Calculated properties

Compound  Case  Theory  Remark  Result
SiH3N(CH3)2(ads) → SiH2N(CH3)2(ads) + H(ads) on Me-amd-precovered (3.2 nm⁻²) Co/Si-terminated CoSi(100)  1.56 nm² cell, Me-amd: N,N'-dimethylacetamidinate  optB88-vdW//rev-vdW-DF2  the same calculation in rev-vdW-DF2 missed its lab check on clean surfaces' barriers; it may split as it lands; the layer has a lower arrangement that the search missed  activation energy from the adsorbed reactant 0.21 eV
conversion of surface-bound NH3 to surface-bound NH2 and one H adatom on Mo(110) with acac preadsorbed at an areal density of 2.3 nm⁻²  1.75 nm² cell, acac: acetylacetonate  r²SCAN+rVV10//rev-vdW-DF2  the same calculation in rev-vdW-DF2 missed its lab check on clean surfaces' barriers; the layer has a lower arrangement that the search missed  activation energy from the adsorbed reactant 0.60 eV
the reaction Rh(hfac)(CO)2* → Rh(CF3C(O)CC(CF3)O)(CO)2* + H* on Rh(111) precovered with 7.6 H per nm²  1.57 nm² cell, hfac: hexafluoroacetylacetonate  r²SCAN+rVV10//rev-vdW-DF2  the same calculation in rev-vdW-DF2 missed its lab check on clean surfaces' barriers; the slab's lower magnetic state isn't used  activation energy from the adsorbed reactant 1.43 eV; apparent activation barrier, referenced to the gas-phase reactant -2.46 eV; difference in gas-referenced transition-state energy between the covered and clean surfaces (covered − clean) 0.31 eV
C2H4* dissociation to 2 CH2* on the Al/Ru termination of RuAl(110)  -  r²SCAN+rVV10//rev-vdW-DF2  the same calculation in rev-vdW-DF2 missed its lab check; the slab's lower magnetic state isn't used  activation energy from the adsorbed reactant 1.14 eV; apparent activation barrier, referenced to the gas-phase reactant -0.42 eV
reaction Co(CH3CH(CH3)NCHCNCH(CH3)CH3)(iPr-dad)* → Co(iPr-dad)* + CH3CH(CH3)NCHCNCH(CH3)CH3* on Co/Si-terminated CoSi2(110)  iPr-dad: 1,4-diisopropyl-1,4-diazabutadiene  rev-vdW-DF2  this method missed its lab check  activation energy from the adsorbed reactant 0.87 eV
reaction Hf(N(CH3)2)(NH3)(Cp)* → Hf(HN(CH3)2)(NH2)(Cp)* on Hf/N-terminated HfN(100)  -  r²SCAN+rVV10//rev-vdW-DF2  the same calculation in rev-vdW-DF2 missed its lab check; only an estimate, as no saddle converged  activation energy from the adsorbed reactant 1.38 eV
reaction Rh(CH2CHCH)* → Rh* + CH2CHCH* on Al/Rh-terminated RhAl(110) precovered with 11.9 Al per nm²  supercell area of 1.01 nm²  rev-vdW-DF2  this method missed its lab check on clean surfaces' barriers; the saddle has no imaginary mode on a rigid slab; the surface itself rearranges  activation energy from the adsorbed reactant 0.48 eV; activation barrier for the back reaction starting from separately adsorbed products 0.93 eV
elementary step Ru(CO)5* → Ru(CO)4* + CO* on Ru(0001) at an H precoverage of 7.5 nm⁻²  supercell area of 1.59 nm²  rev-vdW-DF2  this method missed its lab check on clean surfaces' barriers; a ligand is bound by another atom than usual; it may split as it lands  activation energy from the adsorbed reactant 0.19 eV